Q: What does DFT-r2SCAN give for Pt3RuLa2Si4 (P-4m2, tetragonal)?
A: The La 5d PDOS at EF (states/eV/La atom) is 0.53, the La 4f PDOS at EF (states/eV/La atom) is 0.060, the Ru 4d PDOS at EF (states/eV/Ru atom) is 0.41, the Pt 5d PDOS at EF (states/eV/Pt atom) is 0.13 and the Si 3p PDOS at EF (states/eV/Si atom) is 0.23.